First-principles data

A sheet of CdI2-type Te₂Ti (4 layers) was studied in LDA (VWN), where its DOS within ~0.2 eV of E_F equals 0.505 states/eV per atom.

A sheet of lead titanium telluride (PbTiTe₃) (#160) (2 layers) was studied in rev-vdW-DF2, where its cleaving energy equals 0.37 J m-2.

Within r²SCAN, a C-for-N substitution (next to 3 Al and 1 Ga) in ordered Ga₀.₅Al₀.₅N (#156) (1 in 18) is found to have a M_tot per cell of 1 μB and a maximum spin magnetic moment on a single atom of 0.260 μB.

Within PBEsol, a neutral Ga vacancy in ordered In₀.₅Ga₀.₅AlO₃ (#146) (40-atom cell) is found to have a calculated widest DOS gap near the Fermi level E_F of 3.188 eV and a calculated energy gap between occupied and unoccupied states of 0.016 eV.